Computed values

Compound; Space group; Case; Theory; Remark; DOS within ~0.4 eV of E_F [states/eV per atom]
Ag3Bi; Pm-3m; Cd substituting for Bi, 1 in 8; TPSS; doubtful; 0.254
HfTiTaNbB₈; Pmmm; -; PBE; -; 0.251
HfNbC₂; R3̄m; Mo substitutional on Nb (MoNb), substitution level 1/7; AM05; -; 0.320
SnGeSi; P3m1; neutral Sn vacancy (next to 4 Ge), 24-atom cell; WC; -; 0.302
PdTeSe; P3m1; Br substitutional on Te (BrTe), substitution level 1/9; PBE; -; 0.427
Pd₆SiGe₂; P6̄; -; r2SCAN; -; 0.216
LaIr₃Ge₂; P6/mmm; Ba substitutional on La (BaLa), substitution level 1/6; PBEsol; doubtful: the average over energy may be far from the value at the Fermi level itself, and can even change the other way; 0.361
CaZn₂Sb₂; P3̄m1; Te substitutional on Sb (TeSb), substitution level 1/12; PBEsol; -; 0.163